r²SCAN run on KSnF3 in R-3, (10-11) surface, 5.3 Å film finished: surface energy per unit area = 0.3 J m⁻²
r²SCAN run on Zr2AuAg in P4mm, (110) surface, 4.9 Å film finished: surface energy per unit area = 1.5 J m⁻²
PET-MAD-S 1.6+D3(BJ) (machine-learned potential) run on ordered Cd0.8Hg0.2S0.4Se0.6(11-20) slab in R3m, no. 160, thickness t = 6.4 Å finished: surface energy per unit area = 0.5 J m⁻²
r²SCAN+D3(BJ) run on TiCu2Al in Fm-3m, (110) surface, 8.4 Å film finished: surface energy per unit area = 2.4 J m⁻²
r²SCAN run on AlBAs2(11-20) slab in R3m, no. 160, thickness t = 9.2 Å finished: surface energy per unit area = 0.6 J m⁻²
MACE-MPA-0 (machine-learned potential) run on RbSbO2(001) slab in C2/c, no. 15, thickness t = 4.7 Å finished: surface energy per unit area = 0.2 J m⁻²
r²SCAN+SOC run on SrRh2Sn2(101) slab in I4/mmm, no. 139, thickness t = 12.3 Å finished: surface energy per unit area = 1.2 J m⁻²
r²SCAN run on Sc4InC2S(11-20) slab in P-6m2, no. 187, thickness t = 8.4 Å finished: surface energy per unit area = 1.6 J m⁻²
PBEsol+U run on RbMgCrF6 in P312, (11-20) surface, 5.2 Å film (remark: doubtful: it includes the strain energy of another functional's geometry) finished: surface energy per unit area = 0.7 J m⁻²
r²SCAN+D3(BJ)-ATM run on ordered GaAs0.8Sb0.2(100) slab in I-4, no. 82, thickness t = 13.6 Å (remark: doubtful: it includes the strain energy of another functional's geometry) finished: surface energy per unit area = 1.1 J m⁻²
r²SCAN+D3(BJ)-ATM run on V8AlGe2(001) slab in C2/m, no. 12, thickness t = 16.8 Å (remark: doubtful: it includes the strain energy of another functional's geometry) finished: surface energy per unit area = 2.9 J m⁻²
HISS run on Pd5Ag(110) slab in P4/mmm, no. 123, thickness t = 11.7 Å (remark: doubtful: it includes the strain energy of another functional's geometry) finished: surface energy per unit area = 1.3 J m⁻²
r²SCAN run on Y2Mo2Ge2C in C2/m, (100) surface, 4.6 Å film finished: surface energy per unit area = 2.3 J m⁻²
r²SCAN run on Y2CuTe(010) slab in Cmcm, no. 63, thickness t = 11.2 Å finished: surface energy per unit area = 0.3 J m⁻²
PBEsol run on Ti3Ru(100) slab in Immm, no. 71, thickness t = 9.2 Å finished: surface energy per unit area = 2.5 J m⁻²
BEEF-vdW run on Ti2TaMo3(110) slab in P4mm, no. 99, thickness t = 8.9 Å (remark: doubtful: it includes the strain energy of another functional's geometry) finished: surface energy per unit area = 2.3 J m⁻²
PBEsol run on SrAuGa2Sn(100) slab in Imm2, no. 44, thickness t = 8.7 Å finished: surface energy per unit area = 0.8 J m⁻²
PBEsol run on Al2Cu(010) slab in P2_1/m, no. 11, thickness t = 5.6 Å finished: surface energy per unit area = 1.1 J m⁻²
HSE06 run on IrBiS(100) slab in Pca2_1, no. 29, thickness t = 9.2 Å (remark: doubtful: it includes the strain energy of another functional's geometry) finished: surface energy per unit area = 1.0 J m⁻²
optPBE-vdW run on RuRh4Al5(101) slab in P4/mmm, no. 123, thickness t = 8.7 Å (remark: doubtful: it includes the strain energy of another functional's geometry) finished: surface energy per unit area = 2.7 J m⁻²
r²SCAN run on Co2Pt3Cu(101) slab in P4/mmm, no. 123, thickness t = 10.4 Å (remark: doubtful: it includes the strain energy of another functional's geometry) finished: surface energy per unit area = 2.0 J m⁻²
HSE03+SOC run on HgTl(110) slab in Pm-3m, no. 221, thickness t = 5.3 Å (remark: doubtful: it includes the strain energy of another functional's geometry) finished: surface energy per unit area = 0.3 J m⁻²
HSE12 run on Mg2NiGa3(010) slab in Cmcm, no. 63, thickness t = 4.2 Å (remark: doubtful: it includes the strain energy of another functional's geometry) finished: surface energy per unit area = 1.2 J m⁻²
r²SCAN+rVV10 run on MoCr4(110) slab in I4/m, no. 87, thickness t = 9.1 Å (remark: doubtful: it includes the strain energy of another functional's geometry) finished: surface energy per unit area = 3.8 J m⁻²
PBEsol run on MnPt3Cu in Cmcm, (110) surface, 7.6 Å film (remark: not the ground state) finished: surface energy per unit area = 2.4 J m⁻²
r²SCAN run on Mg8Ga in I4/mmm, (001) surface, 8.8 Å film finished: surface energy per unit area = 0.8 J m⁻²
PET-OMAD-S (machine-learned potential) run on InAl2(11-20) slab in P-3m1, no. 164, thickness t = 6.0 Å finished: surface energy per unit area = 0.6 J m⁻²
MACE-MPA-0 (machine-learned potential) run on Cu5In(10-10) slab in P-62m, no. 189, thickness t = 15.9 Å finished: surface energy per unit area = 1.4 J m⁻²
CHGNet 0.3.0 (machine-learned potential) run on orthorhombic barium vanadium trisulfide(010) slab, thickness t = 17.1 Å finished: surface energy per unit area = 0.1 J m⁻²
PET-OMat-S (machine-learned potential) run on Mo2C in R-3m, (11-20) surface, 5.9 Å film finished: surface energy per unit area = 2.9 J m⁻²
r²SCAN run on MgY6Ru5(001) slab in Immm, no. 71, thickness t = 7.2 Å finished: surface energy per unit area = 1.7 J m⁻²
LDA run on YCuIn(10-10) slab in P-62m, no. 189, thickness t = 19.3 Å (remark: doubtful: it includes the strain energy of another functional's geometry) finished: surface energy per unit area = 1.6 J m⁻²